Simulation summary

H-transfer step from adsorbed CH3CH2CH2C to the Ir(111) surface, CH3CH2CH2C* → CH3CH2CHC* + H*; optB88-vdW//rev-vdW-DF2 (remark: not checked against measurements); ΔEr (each adsorbed species calculated separately) 0.05 eV
O-precovered Ru(0001) (0.25 ML, hcp sites, 2×2), C atom (bonded to 3 H and Si; one of 2 alike) of intact adsorbed SiMe2Cl2, adsorbed at an areal density of 0.99/nm²; r²SCAN ΔSCF on r²SCAN+rVV10 geometries (remark: not checked against measurements; at best metastable, as a reacted form is lower); core-level C 1s binding-energy shift (relative to C bonded to 3 H and Si in gaseous SiMe2Cl2, after adding the adsorbate-free surface's work function) -0.91 eV; initial-state part of the C 1s shift (relative to C bonded to 3 H and Si in gaseous SiMe2Cl2, after adding the adsorbate-free surface's work function) 0.67 eV; final-state (screening) part of the C 1s shift (relative to C bonded to 3 H and Si in gaseous SiMe2Cl2, after adding the adsorbate-free surface's work function) -1.58 eV
gas-phase reaction between TaBr5 and atomic H yielding TaBr4 and HBr by abstraction; PBE0-D3(BJ)//ωB97X-D3(BJ) (remark: the same calculation in ωB97M-V missed its lab check on transition metals' reaction enthalpies; strong spin-orbit coupling is left out); ΔrH(298 K) -85.4 kJ mol⁻¹
amorphous InGaZnO4 cooled from the melt at 3 K/ps, O atom (bonded to 1 In, 1 Ga and 2 Zn; 3.36 Å from the defect) at interstitial H (charge +1; as a hydroxyl; nearest metals Ga at 2.3 Å, Ga at 2.7 Å, In at 2.8 Å, Zn at 2.9 Å and In at 3.0 Å); r²SCAN (remark: not checked against measurements; a learned potential made the glass; includes a lasting rearrangement of the glass; without the cell's charged background, about 0.2 eV higher per unit of positive charge; with the core hole its sign may differ); initial-state O 1s core-level binding energy shift relative to the O average in the defect-free film 0.40 eV; initial-state O 1s core-level shift (CLS) from the same atom's binding energy in the pristine structure -0.05 eV
hydroxylated α-Al2O3(0001) surface with 15.3 bridging OH groups per nm², surface Al atom (bonded to 5 O; 1.4 Å below the adsorbate-free surface's top heavy atom) beside intact adsorbed AlMe, adsorbed at an areal density of 0.73/nm²; HSE06 ΔSCF on r²SCAN+rVV10 geometries (remark: its lab check passed, but had no case like this; at best metastable, as a reacted form is lower; a bond of the surface opens); Al 2p3/2 CLS relative to the substrate component 0.45 eV
isolated O⁰–Cd⁰ atom pair, best candidate found for the electronic ground state; scalar-relativistic r²SCAN; energy of the HOMO with the atoms 0.2 Å apart -6.70 eV; energy of the HOMO with the atoms 0.25 Å apart -5.96 eV; energy of the HOMO with the atoms 0.3 Å apart -5.69 eV; energy of the HOMO with the atoms 0.35 Å apart -5.91 eV; energy of the HOMO with the atoms 0.4 Å apart -6.59 eV; energy of the HOMO with the atoms 0.45 Å apart -6.81 eV
an O vacancy holding one H in amorphous In-Ga-Zn oxide (In:Ga:Zn = 2:1:1), Fermi level at the conduction band minimum, against ½O2 and ½H2; HSE06 (remark: a learned potential made the glass; not checked against measurements); standard deviation of the formation energy over sites, charge state +1 0.39 eV
dissociative attachment of a free electron to TiF2(OH)2 (gas phase, products TiF(OH)2⁻ and F); B2GP-PLYP-D3(BJ)//ωB97X-D3(BJ) (remark: not checked against measurements); reaction threshold energy from thermochemistry at 0 K 5.41 eV